Simulation summary

Ba2ZnSO6 in R-3m by DFT (r2SCAN) (remark: doubtful) -> hole effective mass (harmonic mean over directions) 2.349 m_0
rhombohedral Se in R-3, at 3 GPa by rSCAN -> CBM effective mass 0.31 m_0
WMo5Al2 in P-4m2, #115 by DFT (PBEsol) -> calculated electronic band gap 0.0 eV
UHg2 in P6/mmm, #191 by DFT (PBEsol) -> lowest ω_opt(Γ) (< 0 if imaginary) 48.54 cm-1
BaBi2HfO6 in R3, #146, [0001], [1-100] shear strain component = +0.75% by hybrid DFT (HSE06) -> calculated electronic band gap 4.1 eV
MgCdO2 in Pmmn, #59 by hybrid DFT (HSE06) -> calculated electronic band gap 2.5 eV
zirconium dialuminide (ZrAl2) in P6222, #180 by DFT (r2SCAN) -> V/N 19 Å^3/atom
WCoFe6 in Fmmm, #69 by OFR2 -> D(E) averaged from about 0.2 eV below to about 0.2 eV above EF 1.304 states/eV per atom, spin polarization P close to the Fermi level 11.50 %, maximum local spin moment 1.244 μ_B
MgAs2O6 in P-31m, #162 by DFT (PBEsol) -> GH 82.96 GPa, VRH Young's modulus 208.7 GPa, elastic stiffness coefficient c11 354.7 GPa, elastic stiffness coefficient c12 137.5 GPa, elastic stiffness coefficient c13 56.14 GPa
C17H22B10 in P-1, #2, pressurized to 1.5 GPa by rVV10 -> lowest ω_opt(Γ) (< 0 if imaginary) 55.74 cm-1
CuS2C2O6H6 in P-1, #2 by r2SCAN+D3(BJ) -> maximum local spin moment 0.736 μ_B
Hf2Zr3N4 in P-3m1, #164, +1.5% (0001) biaxial strain by DFT (LDA) -> calculated electronic band gap 0.0 eV
MnAu3In in P21/m by SevenNet-0 (machine-learned potential) -> bulk modulus B 103 GPa
HfTiZn4Al6 in I-42m, #121 by PET-MAD-S 1.6 (machine-learned potential) -> lowest ω_opt(Γ) (< 0 if imaginary) 80.90 cm-1
Ga2Al2NAs3 in Cm, #8 by DFT (r2SCAN) -> As-site bond length averaged over the 4 nearest neighbours 2.424 angstrom
Ga4SeTe5 in Imm2, #44, cell parameters taken from Sb4SeTe5 by DFT (r2SCAN) -> D(E) averaged from about 0.2 eV below to about 0.2 eV above EF 0.524 states/eV per atom
MgCu5S5Se in P3m1, #156, +1.5% (0001) biaxial strain by MS-PBEl -> V/N 19 Å^3/atom
GdPdGa in P-62m, #189 by DFT (PBEsol) (remark: without LO-TO splitting) -> top zone-centre optical mode 188 cm-1
Ti3Co3IrAl in C2221, #20 by DFT (LDA) (remark: doubtful: the smearing may have much effect on the result) -> total magnetic moment per atom 0.2 μB per atom
Ba2HfNbSe6 in P4/mmm, #123 by DFT (PBEsol) -> V/N 27 Å^3/atom
C6N6Se3 in P21, #4, pressurized to 2 GPa by MS0 -> hole effective mass (harmonic mean over directions) 1.379 m_0
MgSc3Se in Cmcm, #63 by DFT (r2SCAN) -> D_calc 3.335 g cm⁻³, average nearest-neighbor distance 2.720 angstrom, lattice constant a 3.700 angstrom, cell length b 12.54 angstrom, c 10.23 angstrom, Se-site bond length averaged over the 6 nearest neighbours 2.622 angstrom
Ag9Pt in Pmmm, #47 by rev-vdW-DF2 -> calculated electronic band gap 0.0 eV
Sc2NiInO6 in R3 by hybrid DFT (HSE06) -> maximum local spin moment 1.234 μ_B
Bi2Sb4SeTe8 in Cm, #8, +1.2% (001) biaxial strain by MACE-MPA-0+D3(BJ) (machine-learned potential) -> E_strain 1.452 meV/atom, average in-plane stress (σxx + σyy)/2 (tensile > 0) 0.598 GPa
Ta8Ge in I4/mmm, on the lattice of Ta8Sn by r2SCAN+rVV10 -> D(E) averaged from about 0.2 eV below to about 0.2 eV above EF 0.890 states/eV per atom
ZnMnSi in P4/nmm by SevenNet-0 (machine-learned potential) (remark: not the ground state; without LO-TO splitting) -> top zone-centre optical mode 357 cm-1
Ti2FeIr2CuGa2 in I222, #23 by DFT (PBEsol) -> D_calc 11.41 g cm⁻³, average nearest-neighbor distance 2.546 angstrom, lattice constant a 5.826 angstrom, cell length b 5.877 angstrom, c 12.57 angstrom
C15 PuPt2 by WC -> total magnetic moment per atom 1.7 μB per atom
Al2GaN2As in I4mm, #107 by hybrid DFT (HSE06) (remark: doubtful: it includes the strain energy of another functional's geometry) -> E_form -0.2 eV per atom
LiVC2O6 in R-3, #148 by DFT (r2SCAN) -> V/N 9 Å^3/atom
MgPbZnSe3 in P63mc, #186, pressurized to 6 GPa by DFT (LDA) -> hole effective mass (harmonic mean over directions) 0.485 m_0